Calculated properties

Calculations on the band of the symmetric W-O stretch of O bonded to C and two W (one mode per cell) at the reacting site after the step Ru(dmbd)(CO)3 → Ru(dmbd)(CO)2* + CO* (dmbd = 2,3-dimethylbutadiene) on W(110) (clean) (simulation cell of 1.1 nm²) with rev-vdW-DF2 (remark: the product may have lower forms) yield a d_avg of the bonds involved in the stretching mode of 2.170 Å. With r2SCAN+rVV10, we obtain for the band of the antisymmetric N-C stretch of CH3 bonded to N (mixed with the rock of CH3 bonded to N; the lower in wavenumber of 2 such; one mode per cell) at the reacting site before the step NMe2* + H* → HNMe2 (earlier: HNMe2 dissociates at a bond to H) on Rh(111) (clean) (simulation cell of 1.0 nm²) a d_avg of the bonds involved in the stretching mode of 1.466 Å, a Cartesian force constant of the bonded pair projected onto the bond axis of 17.9 eV/Å² and a relative contribution of the named vibration to the band of 47 %. Calculations on the band of the O-H stretch of OH bonded to Hf (the highest in wavenumber of 3 such; one mode per cell) at the reacting site before the step Hf-O-H* + Zr(NMe2)4 → Hf-O-Zr(NMe2)3* + HNMe2 (earlier: HfCl4 binds at O-H and loses Cl as HCl, then H2O replaces the grafted group's Cl with OH, releasing HCl (three times)) on OH-terminated α-cristobalite SiO2(101) with 4.9 single Si-OH groups per nm² (simulation cell of 1.6 nm²) with DFT (PBEsol) yield a d_avg of the bonds involved in the stretching mode of 0.964 Å. Calculations on the band of the symmetric Ru-C stretch of CH bonded to two C and Ru (one mode per cell) at the reacting site after the step RuCp2 → C10H9Ru* + H* (RuCp2 dissociates at a C-H bond of a ring) on Ru(0001), with a quarter layer of O in hcp hollows (2×2) (simulation cell of 1.0 nm²) with r2SCAN+rVV10 (remark: the product may have lower forms) yield a d_avg of the bonds involved in the stretching mode of 2.187 Å, a Cartesian force constant of the bonded pair projected onto the bond axis of 6.1 eV/Å² and a relative contribution of the named vibration to the band of 65 %. Calculations on the band of the W-Cl stretch of Cl bonded to W (one mode per cell) at the reacting site after the step WCl5 → WCl4* + Cl* on Ir(111) (clean) (simulation cell of 1.0 nm²) with rev-vdW-DF2 (remark: the product may have lower forms) yield a d_avg of the bonds involved in the stretching mode of 2.296 Å. Calculations on the band of the antisymmetric Hf-O stretch of O bonded to three Hf and Mo (mixed with the Hf-F stretch of F bonded to Hf and Mo; one mode per cell) at the reacting site after the step MoF6 → MoF5* + F* on clean (-111) facet of m-HfO2 (simulation cell of 1.3 nm²) with DFT (PBEsol) (remark: other bonds also changed, which the equation doesn't show; the product may have lower forms) yield a d_avg of the bonds involved in the stretching mode of 2.264 Å. With DFT (PBEsol), we obtain for the band of the Si-H stretch of SiH bonded to Ge and two Si (one mode per cell) beside the reacting site before the step SiH2Cl2(g) → SiHCl2* + H* (at two bonded surface atoms (bare Ge and bare Ge)) on otherwise H-terminated Si(110) (simulation cell of 1.3 nm²) a d_avg of the bonds involved in the stretching mode of 1.513 Å. Calculations on the band of the antisymmetric C-H stretch of CH2 bonded to C and Zn (mixed with the antisymmetric C-H stretch of CH3 bonded to C; one mode per cell) at the reacting site after the step O-SiMe3* + ZnEt2 → O-ZnEt* + SiMe3Et (earlier: SiMe3(NMe2) binds at O-H and loses NMe2 as HNMe2) on hydroxylated α-Al2O3(0001) surface with 15.3 bridging OH groups per nm² (simulation cell of 1.4 nm²) with DFT (PBEsol) (remark: another conformer than in r2SCAN+rVV10; the product may have lower forms) yield a d_avg of the bonds involved in the stretching mode of 1.106 Å.